Calculated properties

rVV10 run on C2H7N3S2 (P-1), at 2 GPa (remark: doubtful: the cell isn't fully relaxed) finished: orientationally averaged effective hole mass (harmonic average) = 3.176 m₀
r2SCAN+D3(BJ) run on rhombohedral Sn2 Te6 Ti1 (R-3) finished: volume = 30 A^3/atom
r2SCAN run on tetragonal Au1 Br2 Cs1 I1 (I4/mmm) finished: bulk modulus K = 12 GPa
PBEsol run on cubic Li2 Nb1 O8 Ti3 (P4_332) finished: polycrystalline Poisson's ratio ν (Hill average) = 0.304, vL (polycrystal) = 7.149 km s⁻¹, transverse wave speed cT in a polycrystalline solid = 3.792 km s⁻¹, Debye temperature from elastic constants = 572.6 K
HSE06 run on rhombohedral C1 Hg1 N2 (R-3m) finished: computed minimum vertical band gap = 2.198 eV
PET-OMAD-S (machine-learned potential) run on rhombohedral In1 Pd4 Sc2 Zn1 (R-3m), -0.75% biaxial strain in the (11-20) plane finished: strain energy per atom = 1.153 meV atom⁻¹, half-trace of the in-plane stress tensor (compression negative) = -1.546 GPa
r2SCAN run on 4H-GeC (P63mc), -4.5% uniaxial strain along [0001] finished: computed Eg = 2.0 eV
HSE06 run on tetragonal Fr1 Hg1 Li1 S2 (I-4m2) finished: computed Eg = 2.1 eV
PBEsol run on monoclinic Rh1 Ti5 (C2/m), +1.12% shear strain between [001] and [010] finished: D(E) averaged from about 0.2 eV below to about 0.2 eV above EF = 1.425 states/eV per atom, strain energy per atom = 0.411 meV atom⁻¹, shear stress = 0.747 GPa
r2SCAN run on monoclinic Al4 As6 Ga3 In1 N2 (Cm), on the lattice of InGa3Al4N2P6 finished: mean nearest-neighbour (NN) spacing = 2.236 angstrom, average of the 4 shortest interatomic distances from the As site = 2.361 angstrom
HSE06 run on Pb5HgSe6 (C2/m) finished: computed Eg = 0.7 eV
rMS-RPBEl run on Mo4AuGeC2 (P-6m2) finished: formation energy per atom = 0.0 eV per atom
PBE0 run on tetragonal Cs1 Cu2 F6 Rb1 (I422), at 6 GPa finished: volume = 14 A^3/atom
PET-OMAD-S (machine-learned potential) run on tetragonal Al1 Ge1 Pt5 (P4/mmm) (remark: without LO-TO splitting) finished: highest phonon wavenumber at q = 0 (without LO–TO splitting) = 259 cm⁻¹
LDA run on orthorhombic Ba2 Bi1 K1 O5 (Immm) finished: electron band mass = 0.62 m₀
HSE06 run on orthorhombic Bi8 Pd1 Rh2 Zn1 (Pmmm) (remark: doubtful: it includes the strain energy of another functional's geometry) finished: relative energy vs. I4/mmm ordering = 4.794 meV atom⁻¹
PBEsol run on rhombohedral Bi1 Br6 In1 Rb2 (R3) finished: electron band mass = 0.33 m₀
PBEsol run on monoclinic N2 Sr3 (C2/m), +3% uniaxial strain along [100] finished: volume = 21 A^3/atom
r2SCAN run on hexagonal Mn1 Sb3 Zr5 (P6_3/mcm), no spin finished: volume = 21 A^3/atom
r2SCAN run on orthorhombic Cl3 Cs2 F2 Zn1 (Amm2), +1% uniaxial strain along [010], other dimensions held finished: computed Eg = 0.0 eV
BEEF-vdW run on cubic Al4 Fe1 Mn4 Ni4 Ru3 (P-43m) finished: D(E) averaged from about 0.4 eV below to about 0.4 eV above EF = 0.672 states/eV per atom, spin polarization ratio near the Fermi energy = 61.45 %, largest atomic spin magnetic moment = 3.067 μ_B
r2SCAN+D3(BJ) run on monoclinic S5 Se1 Ti1 Zr2 (Cm), -1.5% biaxial strain in the (001) plane finished: d_max from S to its first coordination shell = 2.574 angstrom, perpendicular strain ε⊥ along the (001) normal = 1.017 %
MS0 run on tetragonal Al2 Fe1 Ir2 Mn1 Ta2 (P-4m2) finished: formation energy per atom = -0.7 eV per atom
PBEsol run on hexagonal Fe1 Lu1 Si1 (P-62m) (remark: without LO-TO splitting) finished: highest phonon wavenumber at q = 0 (without LO–TO splitting) = 358 cm⁻¹
PBEsol run on monoclinic Gd6 Ge1 Se2 Te3 (C2/m) (remark: not the ground state) finished: D(E) averaged from about 0.4 eV below to about 0.4 eV above EF = 2.283 states/eV per atom, spin polarization ratio near the Fermi energy = -82.89 %, GH = 39.31 GPa, Young's modulus (Voigt–Reuss–Hill average) = 98.28 GPa, largest atomic spin magnetic moment = 6.869 μ_B, polycrystalline Poisson's ratio ν (Hill average) = 0.250
PBEsol run on rhombohedral Lu6 O12 W1 (R-3) finished: formation energy per atom = -3.4 eV per atom
HSE06 run on LaSc3Co4Ge2Si2 (I4mm) finished: computed Eg = 0.0 eV
PBEsol run on orthorhombic C2 Co5 Ga1 (Immm), -0.5% biaxial strain in the (001) plane (remark: doubtful) finished: strain energy per atom = 0.487 meV atom⁻¹, spin polarization ratio near the Fermi energy = -7.26 %
BEEF-vdW run on tetragonal Ir1 Sc3 Zn2 (I4/mmm), +2% biaxial strain in the (001) plane, other dimensions held finished: computed Eg = 0.0 eV
mBEEF run on orthorhombic C3 Ge4 Si1 (Pmm2), at 8 GPa finished: computed Eg = 0.0 eV
EAM (force field) run on orthorhombic Ag1 Co1 Cu1 Ni1 (Pmm2) finished: volume = 13 A^3/atom
r2SCAN run on tetragonal WO3 (P4/ncc) finished: computed Eg = 1.5 eV; vs expt.: WO3 (P21/c): band gap 2.8 eV (approximate)